DFT results

DFT-HSE06 run on interstitial O near the interface of SiO2 on Si0.5Ge0.5(001) strained to Si, 0.8 Å into the Si0.5Ge0.5 from interface 2, bonded to 2 Si at charge 0, bonded to 2 Si at charge -2 (remark: one site in one model; shallow levels aren't counted; the defect moves or rebonds away from this site) finished: defect charge q stable over the whole Si0.5Ge0.5 bandgap = 0.00 e